formula & system & functional & remark & incorporation energy per Ba dopant from rocksalt BaO, with monoclinic HfO$_2$ as by-product [eV per Ba] \\
\hline
a free-standing (101) film of 6 cation layers cut from tetragonal (P42/nmc) Hf0.5Zr0.5O2 & indexed on a 3.6 × 3.6 × 5.2 Å cell, Hf and Zr in alternate planes, bare, doped with 1 Ba for Hf and 1 O vacancy per 45 Å² cell, dopants in the second cation layer & one-shot HSE06 on r²SCAN+rVV10 orbitals and geometries & not checked against measurements; the doped film is only metastable & -0.212 \\